DFT results

Ni2AuSn (Fm-3m)
functional: SevenNet-l3i5 (machine-learned potential)
formation energy from the elements: -0.1 eV atom⁻¹